AlLaPt (P4/nmm); MS-PBEl (remark: doubtful: it includes the strain energy of another functional's geometry); formation enthalpy -1.06 eV atom⁻¹
CuK4RbSb2 (#166); vdW-DF3-opt1; formation enthalpy -0.42 eV atom⁻¹
Mg2PRu2 (#127); r²SCAN; formation enthalpy -0.47 eV atom⁻¹
CaCu2Ge2Sc (#164); r²SCAN; formation enthalpy -0.62 eV atom⁻¹
H3MoW2 (#63); HSE06; formation enthalpy 0.14 eV atom⁻¹
Ag3NaTe4Zr (#215); GGA-PBEsol; formation enthalpy -0.47 eV atom⁻¹
GePt3Si2Zr3 (#44); PET-OMat-S (machine-learned potential); formation enthalpy -1.03 eV atom⁻¹
RuNi3Si8 (Pm-3m); MS-B86bl (remark: doubtful: it includes the strain energy of another functional's geometry); formation enthalpy -0.33 eV atom⁻¹
Ta2Ir (I4/mcm); vdW-DF-C09 (remark: doubtful: it includes the strain energy of another functional's geometry); formation enthalpy -0.39 eV atom⁻¹
Mg3S2Se2Zn (#5); LDA; formation enthalpy -1.16 eV atom⁻¹
FHOZn (#160), input structure in space group R3m; HSE06 (remark: doubtful: it includes the strain energy of another functional's geometry); formation enthalpy -1.75 eV atom⁻¹
Bi4CdHgSiSn (#82); HSE06; formation enthalpy 0.14 eV atom⁻¹
Sc2Co2Al (Immm); MACE-MPA-0 (machine-learned potential); formation enthalpy -0.48 eV atom⁻¹
Cu2NiSc3 (#123); PET-OMat-S (machine-learned potential); formation enthalpy -0.35 eV atom⁻¹
Ag4CuSn (#12); r²SCAN+rVV10; formation enthalpy 0.07 eV atom⁻¹
ordered InAs0.25Sb0.75 (#160); r²SCAN+SOC; formation enthalpy -0.26 eV atom⁻¹